First-principles data

r2SCAN+rVV10 predicts that monoclinic LaMgO<sub>4</sub>Y [P2<sub>1</sub>/c, #14] has an E<sub>f</sub> of -3.5 eV/atom.
r²SCAN predicts that tetragonal Bi<sub>2</sub>MnTi<sub>4</sub> [I4/mcm, #140] has a largest atomic magnetic moment of 2.33 Bohr magnetons, a magnetic polarization J of 0.08 T, a Fermi-level spin polarization magnitude of 78 % and an energy of the lowest non-ferromagnetic order relative to the ferromagnetic state of 27 meV per magnetic atom.
r2SCAN+rVV10 gives orthorhombic N<sub>4</sub>P<sub>2</sub>SSi [Pmmn, #59] a calculated E<sub>gap</sub> of 2.2 eV.
r2SCAN+rVV10 predicts that the (01-12) surface of AsTeCl [P3c1] (remark: perhaps lowered by a distortion) has a surface energy of 0.3 J m-2.